{"compound": "4H-SiC", "system": "Pt_Si, 4H polytype, charge +2, on the Si site with 4 C at 1.89 to 1.90 Å, atom: Pt with 4 C at 2.00 to 2.03 Å, part of the defect", "method": "r²SCAN ΔSCF", "remark": "such values missed their lab check, which had only other elements", "Pt 4f XPS chemical shift vs. interstitial Pt (q = 0) [eV]": 2.41, "initial-state Pt 4f binding-energy shift with respect to the Pt interstitial with charge 0 [eV]": 3.05, "Pt 4f XPS shift due to final-state effects (referenced to interstitial platinum in the 0 charge state) [eV]": -0.64}